Calculated properties

| formula | symmetry | functional | remark | alloy formation enthalpy from the Cmcm parent compounds BrCl and BrI [meV/atom] |
|---|---|---|---|---|
| Br4ICl3 | No. 44 | PBEsol+D3(BJ) | doubtful: it includes the strain energy of another functional's geometry | -10.06 |